Computed values

compound  system  functional  remark  result
the second intermediate in the aqueous cleavage of the Ti-N bond of Ti(OH)3-NH2 (a cluster model of the oxidised surface of a nitride of Ti) by H2O2 (keeping its O-O bond)  3 further explicit waters, etchant at 1 mol/L, a path on which the metal first binds the new group; at this point: with the bond whole and a new group other than water on the metal  B3LYP-D4/C-PCM  -  Ti–N distance to the leaving group 2.217 Å
gas-phase dissociative ionization e⁻ + tBu-amd → CH3CNC(CH3)3 + NtBu⁺ (rearranged) + 2 e⁻  parent molecule: the neutral radical of the N,N'-di-tert-butylacetamidinato ligand  r²SCAN-D4//ωB97X-D3(BJ)  not checked against measurements  thermodynamic threshold energy at 0 K 8.90 eV
TaN(100) (cubic, clean, distorted)  C atom (bonded to H and 2 C, and to Ta of the surface; C-C 1.40 to 1.43 Å, C-surface Ta 2.74 Å) of intact adsorbed aniline, coverage = 0.65/nm2  r²SCAN ΔSCF on r²SCAN+rVV10 geometries  its lab check passed, but had no case like this; the thin slab distorts; the surface is metastable, as it has a lower form; the slab is probably too thin, so it may be 0.4 eV off  binding energy of the C 1s photoemission line (zero at the Fermi level, calibrated using one measured line) 284.61 eV
amorphous Ga-Zn oxide (Ga:Zn = 1:2)  O atom (bonded to 4 Zn at 1.92 to 2.00 Å), defect-free, quenched sample 2  r2SCAN meta-GGA  such values missed their lab check; a learned potential made the glass  ¹⁷O quadrupole coupling C_Q (eQV_zz/h) 2.05 MHz; asymmetry parameter η of the electric field gradient tensor 0.06
geminal-silanol-terminated α-quartz SiO<sub>2</sub>(0001) (9.7 OH nm⁻²)  etch step (*O)SiF3 + CHF3(g) → *OCHF2 + SiF4(g) (CHF3 breaking the last Si-O back bond; once the site has reacted with 1 HF), 1.44 nm² slab model  r²SCAN+rVV10  not checked against measurements  ΔE<sub>rxn</sub> with reactants and products at infinite separation 0.05 eV
zincblende Ge<sub>0.5</sub>Si<sub>0.5</sub>  B atom occupying a Si lattice site (B<sub>Si</sub>), ordered model, q = -1, without phonon-carrier scattering  r²SCAN + T-matrix and Boltzmann transport  this method missed its lab check on dopants that give free carriers; the real, disordered material conducts heat much less well  defect density required to reduce the lattice thermal conductivity by 10% at room temperature 3.6e+19 cm⁻³; defect density required to reduce the lattice thermal conductivity by 50% at room temperature 7.2e+20 cm⁻³
substitutional chlorine impurity (Cl_O) in amorphous In-Ga-Zn-O of composition In:Ga:Zn = 2:3:1  O site, pre-defect bonds 1.84/1.87 Å to Ga and 2.07 Å to In, E<sub>F</sub> = E<sub>C</sub>, vs. ½Cl<sub>2</sub> and ½O<sub>2</sub>  HISS  a learned potential made the glass; not checked against measurements; one site in one model  charged-state formation energy (q = +1) 2.67 eV
a 6-atom Mo cluster on monolayer WSe2  lowest form found, unreacted with the surface  rev-vdW-DF2  the same calculation in r2SCAN+rVV10 missed its lab check; rests on an intact structure that is metastable against reacting with the surface  energy cost of dividing into two surface-bound clusters with 4 and 2 atoms 4.77 eV